First-principles data

gallium(II) sulfide (space group P6̄m2, hexagonal), lattice fixed to that of GaSe by PBE0 => calculated band gap 2.39 eV [lab value: unstrained GaS (β): band gap 2.5 eV (indirect)]
ZrSi₂N₄ (space group I4̄2d, tetragonal), lattice fixed to that of GeSi₂N₄ by PBE => calculated direct band gap 2.654 eV
LiSbS2 (space group I41/amd) by PET-MAD-S 1.6 (machine-learned potential) => energy difference ΔE with respect to the R3m phase -117.1 meV per atom
ordered HgCl₀.₅I₀.₅ (space group I4mm, tetragonal), +3% uniaxial deformation along [110], cell otherwise fixed by r²SCAN+D3(BJ) (remark: without LO-TO splitting) => highest optical phonon frequency at Γ 249 cm-1
LiAg₃Pd₂H₄ (space group Amm2, orthorhombic), uniaxial [100] strain of +1% by r2SCAN => cell volume per atom 11.3 Å³ per atom
Pb₂Bi₂Se₅ (space group P3̄m1, trigonal) by LDA => heat of formation -0.43 eV per atom
In₂CO (space group P4/mmm, tetragonal), biaxially strained by -2% in the (001) plane by MACE-MPA-0 (machine-learned potential) => total energy per atom referenced to zero strain 7.248 meV per atom, mean biaxial stress (tension positive) -4.587 GPa
IrNiSi2 (space group Pmn21) by SevenNet-0 (machine-learned potential) (remark: doubtful: it relaxed to a cell whose proportions differ from the given one's by over 8%) => lowest zone-centre optic mode frequency (negative when imaginary) 75.18 cm-1
BaSrTi2O6 (space group P4mm), +2.4% uniaxial strain along [100] by PET-OMAD-S (machine-learned potential) (remark: without LO-TO splitting) => highest optical phonon frequency at Γ 744 cm-1
InGa₂As₃ (space group Cm, monoclinic) by PBE => cell parameter a 15.51 angstrom, cell parameter along the b axis 4.163 angstrom, unit-cell parameter c 9.951 angstrom, crystal density 5.146 g/cm³, mean nearest-neighbor separation 2.524 angstrom, angle between the a and c axes of the conventional cell 105.9 degrees
VCrI₆, nanosheet by HSE06 (remark: doubtful: the run may have ended in a false, metastable or unconverged electronic or spin state) => work function Φ 5.91 eV
Cs₂PtAuO₆ (space group Fm3̄m, cubic) by r2SCAN => DOS near E_F (about ±0.2 eV) 1.226 states/eV per atom
Ru₃Ir (space group Pmm2, orthorhombic) by vdW-DF2 => DOS near E_F (about ±0.2 eV) 1.013 states/eV per atom
Ga4P2SbAs (space group Cm), +2.4% biaxial strain in the (001) plane, other dimensions held by PET-OMAD-S (machine-learned potential) => total energy per atom referenced to zero strain 11.72 meV per atom, mean biaxial stress (tension positive) 3.295 GPa
BaPbV2O6 (space group P-6m2), on the lattice of BaCaV2O6 by PBE => mean nearest-neighbor separation 2.114 angstrom, ⟨d_NN⟩ (Pb site, 12-fold coordination) 2.872 angstrom
ordered Mg₀.₅Zn₀.₅O (space group P3m1, trigonal), at p = 5 GPa by PBEsol => cell parameter a 3.237 angstrom, unit-cell parameter c 5.046 angstrom, crystal density 4.413 g/cm³, mean nearest-neighbor separation 1.951 angstrom, shortest center-to-vertex distance in the Zn coordination polyhedron 1.960 angstrom, longest Zn–neighbour distance in the first coordination sphere 1.963 angstrom
Hg₂Zn₂S₃Se (space group P3m1, trigonal) by SevenNet-l3i5 (machine-learned potential) => heat of formation -0.42 eV per atom
Fe₄Pd₂PtNi (space group C2/m, monoclinic) by PBE => net spin moment 1.63 Bohr magnetons per atom
PtNiGeSi (space group Pm, monoclinic) by AM05 => DOS near E_F (about ±0.2 eV) 0.364 states/eV per atom
cubic perovskite KNiF3 (space group Pm-3m), -2.4% uniaxial strain along [110] by PBEsol+U => net spin moment 0.00 Bohr magnetons per atom
La2NiZnSb4 (space group P-4m2), at 8 GPa by PBEsol => DOS near E_F (about ±0.2 eV) 0.304 states/eV per atom
Hf₂PtGa (space group Pmmm, orthorhombic) by r2SCAN (remark: doubtful: it includes the strain energy of another functional's geometry) => heat of formation -0.72 eV per atom
LaMnSi₂ (space group Cmcm, orthorhombic), -3% biaxial (100) strain at constant perpendicular cell length by PBEsol => mean nearest-neighbor separation 2.484 angstrom, shortest center-to-vertex distance in the La coordination polyhedron 3.035 angstrom, longest La–neighbour distance in the first coordination sphere 3.265 angstrom
KLaNb₂O₆ (space group P4/mmm, tetragonal) by r2SCAN (remark: doubtful: it includes the strain energy of another functional's geometry) => heat of formation -2.99 eV per atom